Task: estimate the r2SCAN meta-GGA result for BaCu2In3 in P6/mmm.
Answer: electrons per atom (filled shells, In 5p) 2.6 and band centre from the Fermi level (filled shells, In 5p) -2.78 eV

Q: What does r2SCAN meta-GGA give for Sr2CaMg9 in R-3m?
A: The permittivity at 633 nm (ε1) is -13 and the permittivity at 633 nm (ε2) is 11.

Q: What does r2SCAN+rVV10 give for LuInI6 in C2?
A: The energy of formation is -1.06 eV/atom.

Task: estimate the r2SCAN meta-GGA result for Sr3AuZn in Pmmn.
Answer: wavelength (dip in reflectance) 390 nm and reflectance (dip in reflectance) 34 %

Q: What does r2SCAN+rVV10 give for Rb3ThNp3Se8 in C2/m?
A: The nearest neighbours (Th–Se) is 2.91 Å, the nearest neighbours (Np–Se) is 2.93 Å and the nearest neighbours (Rb–Se) is 3.48 Å.

Q: What does HSE06 hybrid DFT give for SrCuScSe3 in Cmcm?
A: The calculated band gap is 1.55 eV.

Q: What does r2SCAN meta-GGA give for WFe2Ni2 in C2/m?
A: The permittivity at 633 nm (ε1) is 2.2 and the permittivity at 633 nm (ε2) is 30.

Q: What does r2SCAN meta-GGA give for ScRuCu2 in P4/mmm?
A: The plasma frequency is 3.82 eV, the rms Fermi velocity is 3.92 ×10⁵ m/s, the resistivity times mean free path is 14.2 ×10⁻¹⁶ Ω m², the lowest plasma frequency is 3.80 eV, the highest plasma frequency is 3.86 eV and the resistivity times mean free path along best axis is 14.1 ×10⁻¹⁶ Ω m².

Task: estimate the r2SCAN meta-GGA result for Zn5Ga4Al2 in C2/m.
Answer: states at the Fermi level 0.29 per eV per atom

Task: estimate the r2SCAN meta-GGA result for LaNi2Zn10 in Fmmm.
Answer: states at the Fermi level 0.41 per eV per atom

Task: estimate the r2SCAN meta-GGA result for La2AuGa in Amm2.
Answer: permittivity at 633 nm (ε1) -4.5 and permittivity at 633 nm (ε2) 18

Task: estimate the r2SCAN meta-GGA result for ScZrAl4 in F-43m.
Answer: shear modulus 95.3 GPa, Young's modulus 221 GPa, Poisson ratio 0.16, density 3.81 g/cm³, hydrostatic bulk modulus 109 GPa and universal anisotropy index 0.02

Task: estimate the HSE06 hybrid DFT result for KBiHgF6 in P-31c.
Answer: calculated least direct gap 5.05 eV, calculated band gap with spin-orbit coupling 4.85 eV and calculated least direct gap with spin-orbit coupling 4.85 eV

Task: estimate the r2SCAN meta-GGA result for Lu4Ir7Ge6 in Im-3m.
Answer: electrons per atom (filled shells, Lu 5d) 2.2, band centre from the Fermi level (filled shells, Lu 5d) -3.78 eV, electrons per atom (filled shells, Lu 4f) 14, band centre from the Fermi level (filled shells, Lu 4f) -4.74 eV, electrons per atom (filled shells, Ir 5d) 8.0 and band centre from the Fermi level (filled shells, Ir 5d) -3.09 eV

Q: What does r2SCAN+rVV10 give for In2UCl4F2 in C2/m?
A: The volume is 25.2 Å³/atom.

Q: What does r2SCAN+rVV10 give for KNaAuBi in P21/m?
A: The nearest neighbours (Au–Bi) is 2.76 Å, the nearest neighbours (Na–Bi) is 3.26 Å and the nearest neighbours (K–Au) is 3.46 Å.